Simulation summary

## RbSbAs [C2/m]
r2SCAN, on the structure from r2SCAN+rVV10 results
r2SCAN electronic dielectric constant ε∞: 7.73

## Sr6Lu17AgO32 [Pm]
r2SCAN, on the structure from HSE06 results
r2SCAN electronic dielectric constant ε∞: 4.07

## RbTaF6 [Fm-3m]
r2SCAN, on the structure from HSE06 results
r2SCAN electronic dielectric constant ε∞: 1.64

## Tl2P2S6 [Immm]
r2SCAN, on the structure from r2SCANh results
r2SCAN electronic dielectric constant ε∞: 5.29